Calculated properties

Within ωB97M(2) with measured sublimation enthalpies, the reaction MoO2I2(g) + 4 CH3OH(g) → Mo(s) + 4 HCHO(g) + 2 H2(g) + I2(g) + 2 H2O(g) (remark: the same calculation in ωB97M-V missed its lab check) is found to have a reaction enthalpy at 298 K of 4.12 eV.
the reaction 1/2 [RuCl2(CO)3]2(g) + Zn(C2H5)2(g) → Ru(s) + ZnCl2(g) + C2H4(g) + C2H6(g) + 3 CO(g) was studied in ωB97M-V with measured sublimation enthalpies (remark: this method missed its lab check), where its reaction enthalpy at 298 K equals 0.12 eV.
Within ωB97M(2) with measured sublimation enthalpies and rev-vdW-DF2's formation energy of the solid, the reaction 9 Cu(P(CH3)3)Cp(g) + 15/2 [AlH(CH3)2]2(g) → Cu9Al4(s) + 3 Al(CH3)2Cp(g) + 8 Al(CH3)3(g) + 6 CpH(g) + 9 P(CH3)3(g) + 9/2 H2(g) (remark: the same calculation in ωB97M-V missed its lab check) is found to have a reaction enthalpy at 298 K of 3.70 eV.
the reaction Ir(hfac)(CO)2(g) + 10 H2O(g) → Ir(s) + 7 CO2(g) + 15/2 H2(g) + 6 HF(g) (hfac: hexafluoroacetylacetonate) was studied in ωB97M(2) with measured sublimation enthalpies (remark: the same calculation in ωB97M-V missed its lab check), where its reaction enthalpy at 298 K equals -0.34 eV.
the reaction Pt(acac)2(g) + 3/4 (CH3)3CNH2(g) → Pt(s) + 7/4 Hacac(g) + 3/4 CH3C(CH2)NH2(g) + 3/4 C2H4(g) + 1/2 CO(g) (Hacac: acetylacetone (enol), acac: acetylacetonate) was studied in CCSD(T) with measured sublimation enthalpies, where its reaction enthalpy at 298 K equals 0.20 eV.
Within ωB97M-V with measured sublimation enthalpies, the reaction CoCp2(g) + 5 HCHO(g) → Co(s) + 5 C2H2(g) + 5 CO(g) + 5 H2(g) (remark: this method missed its lab check) is found to have a reaction enthalpy at 298 K of 8.86 eV.
Within ωB97M-V with measured sublimation enthalpies and rev-vdW-DF2's formation energy of the solid, the reaction TiCpCl3(g) + 2 SiHCl3(g) + 2 H2(g) → TiSi(s) + SiCl4(g) + CpH(g) + 5 HCl(g) (remark: this method missed its lab check) is found to have a reaction enthalpy at 298 K of 3.90 eV.
the balanced reaction RuCl₂(CO)₃(g) + 5/3 Al(CH₃)₃(g) → RuAl(s) + 2/3 AlCl₃(g) + 5/2 C₂H₆(g) + 3 CO(g) was studied in ωB97M-V with measured sublimation enthalpies and rev-vdW-DF2's formation energy of the solid (remark: this method missed its lab check), where its reaction enthalpy at 298 K equals -3.80 eV.